Simulation summary

a vacancy of Sn beside a vacancy of S in free-standing monolayer 1T-SnS2 was studied in dielectric-dependent range-separated hybrid r²SCAN (remark: one charge is never the lowest in HSE06 (negative U); an unsure charge correction; such values missed their lab check), where its trap level E$_{t}$ − E$_{v}$ (-/2-) equals 2.85 eV, its trap depth E$_{c}$ − E$_{t}$ (-/2-) equals 0.74 eV and its defect level ε(-1/-2) with respect to the vacuum level equals -5.18 eV. Within DD-RSH-CAM, In on Hf's site in monoclinic HfO2 [P21/c] (remark: this method missed its lab check) is found to have a trap level E$_{t}$ − E$_{v}$ (3+/2+) of 0.30 eV, a trap depth E$_{c}$ − E$_{t}$ (3+/2+) of 6.48 eV, a trap level E$_{t}$ − E$_{v}$ (2+/+) of 0.94 eV, a trap depth E$_{c}$ − E$_{t}$ (2+/+) of 5.85 eV, a trap level E$_{t}$ − E$_{v}$ (+/-) of 1.69 eV and a trap depth E$_{c}$ − E$_{t}$ (+/-) of 5.09 eV. Within dielectric-dependent range-separated hybrid r²SCAN, the O adatom defect in free-standing monolayer BiOCl (remark: the same atoms are lower as another defect; a charge between them is left out, and may be lower; such values missed their lab check) is found to have a trap level E$_{t}$ − E$_{v}$ (2+/0) of 1.55 eV, a trap depth E$_{c}$ − E$_{t}$ (2+/0) of 3.38 eV and a defect level ε(+2/0) with respect to the vacuum level of -7.26 eV. As incorporated on the Te sublattice (AsTe) in rhombohedral Bi$_{2}$Te$_{3}$ (6c site, 3 Bi and 2 Te neighbors at an average distance of 3.36 Å) was studied in r²SCAN+rVV10 with HSE06 band edges + a hydrogenic model with r²SCAN's band mass (remark: spin-orbit coupling matters here, and is left out; this method missed its lab check), where its trap level E$_{t}$ − E$_{v}$ (0/-) equals 0.00 eV and its trap depth E$_{c}$ − E$_{t}$ (0/-) equals 0.84 eV. Within hybrid DFT (HSE06), an adatom of Zr on free-standing monolayer 2H-WS2 (remark: the same atoms are lower as another defect; such values missed their lab check) is found to have a trap level E$_{t}$ − E$_{v}$ (+/0) of 1.56 eV, a trap depth E$_{c}$ − E$_{t}$ (+/0) of 0.80 eV, a defect level ε(+1/0) with respect to the vacuum level of -4.55 eV, a trap level E$_{t}$ − E$_{v}$ (0/-) of 2.60 eV, a trap depth E$_{c}$ − E$_{t}$ (0/-) of -0.24 eV and a defect level ε(0/-1) with respect to the vacuum level of -3.51 eV. Within DD-RSH-CAM, substitutional Hf (HfC) in cubic diamond (C) (remark: not converged with the cell's size; spin-orbit coupling matters here, and is left out; less sure for a partly filled d or f shell) is found to have a trap level E$_{t}$ − E$_{v}$ (0/-) of 5.08 eV and a trap depth E$_{c}$ − E$_{t}$ (0/-) of 0.48 eV. Bi on Ga's site in wurtzite GaN [P63mc] was studied in hybrid DFT (HSE06) (remark: spin-orbit coupling matters here, and is left out; the host's gap may be too narrow), where its trap level E$_{t}$ − E$_{v}$ (2+/+) equals 1.38 eV, its trap depth E$_{c}$ − E$_{t}$ (2+/+) equals 1.83 eV, its trap level E$_{t}$ − E$_{v}$ (+/0) equals 2.01 eV and its trap depth E$_{c}$ − E$_{t}$ (+/0) equals 1.20 eV. Bi adatom on a freestanding 1T-phase ZrS$_{2}$ monolayer was studied in rev-vdW-DF2 (remark: such values missed their lab check), where its trap level E$_{t}$ − E$_{v}$ (2+/+) equals 0.63 eV, its trap depth E$_{c}$ − E$_{t}$ (2+/+) equals 0.51 eV, its defect level ε(+2/+1) with respect to the vacuum level equals -5.97 eV, its trap level E$_{t}$ − E$_{v}$ (+/0) equals 0.71 eV, its trap depth E$_{c}$ − E$_{t}$ (+/0) equals 0.43 eV and its defect level ε(+1/0) with respect to the vacuum level equals -5.89 eV. Within rev-vdW-DF2, substitutional As on the Se site in freestanding 1T-ZrSe$_{2}$ monolayer (remark: such values missed their lab check) is found to have a trap level E$_{t}$ − E$_{v}$ (+/-) of -0.11 eV, a trap depth E$_{c}$ − E$_{t}$ (+/-) of 0.56 eV and a defect level ε(+1/-1) with respect to the vacuum level of -5.87 eV. Within G0W0@r²SCAN + r²SCAN relaxation energies, As in an interstitial position (As$_{\mathrm{i}}$) in ordered In$_{0.125}$Al$_{0.875}$N [Cm] (atomically ordered alloy) (remark: a lower state may be missing; not converged with the cell's size; the host's gap may be too narrow; not checked against measurements) is found to have a trap level E$_{t}$ − E$_{v}$ (0/-) of 3.32 eV. Fe incorporated on the Al sublattice (FeAl) in wurtzite AlN [P6$_{3}$mc] (charge-state-specific ground-state geometry) was studied in DFT (r2SCAN) (remark: not checked against measurements), where its trap level E$_{t}$ − E$_{v}$ (+/0) equals 0.36 eV, its dε(+1/0)/dP, referenced to the VBM equals 9 meV/GPa and its d(E$_{C}$ − E$_{T}$)/dp, +1/0 level equals 33 meV/GPa. interstitial Sn in amorphous AlN (mean over the most stable site of each cell) was studied in r²SCAN+rVV10 on r²SCAN geometries (remark: not checked against measurements; a learned potential made the glass), where its trap level E$_{t}$ − E$_{v}$ (2+/+) equals 1.03 eV and its trap level E$_{t}$ − E$_{v}$ (+/0) equals 1.41 eV.